Calculated properties

At the r²SCAN level, ordered V6Cd0.5Hg0.5Ge (space group Fm-3) (remark: doubtful: it includes the strain energy of another functional's geometry) shows an energy of mixing from V6HgGe and V6CdGe in the Pm-3 structure of -2.329 meV/atom.